DFT results

HSE06 with spin-orbit coupling run on BiC2O6Tl in P21 finished: E_g (HSE06+SOC) = 3.73 eV, HSE06 spin splitting at the valence band maximum = 1 meV, linear-in-k spin-splitting parameter of the valence band edge from HSE06 = 0.04 eV Å, Rashba contribution to the spin texture at the valence band edge (HSE06) = 0.00 %, conduction-band-edge spin splitting calculated with HSE06 = 394 meV, valley splitting energy at the top of the valence band with the HSE06 hybrid functional = 0.000 meV